Calculations on a free-standing HfO2 slab (parent phase: polar orthorhombic Pca21, orientation: (101), cation layers: 8) (polar axis [001], coverage of 1 H2O per 36 Å² on each face, with 1 H⁺ per 36 Å² shifted from the positive face to the negative face) with HSE06 on r²SCAN+rVV10 geometries (remark: not checked against measurements; sensitive to the arrangement of H; the k-mesh can miss a band edge) yield a bulk-referenced electron affinity (positive polarization face) of 1.03 eV and an electron affinity χ of the negatively poled surface, referenced to the bulk conduction band minimum of 1.26 eV.

With one-shot HSE06 on r²SCAN+rVV10 orbitals and geometries, we obtain for a free-standing (101) film of 12 cation layers cut from monoclinic (P21/c) Hf0.5Zr0.5O2 (Hf and Zr in alternate planes, bare) (remark: not checked against measurements; the k-mesh can miss a band edge) an electron affinity from the bulk CBM, averaged over both surfaces of 1.48 eV.